{"formula": "As1 Ga1", "sg": "F-43m, no. 216", "case": "ordered alloy with boron at a site fraction x = 1/8 on the gallium sublattice, neutral Ga7BAs8 cell of symmetry F-43m", "xc": "r²SCAN", "remark": "good to about 1 Å³", "(V_alloy − V_host) per B atom [Å^3]": -19.6}